DFT results

Calculations on tetragonal Zr₅Ga in P4/mmm with HSE yield a ΔEf of -0.15 eV/atom.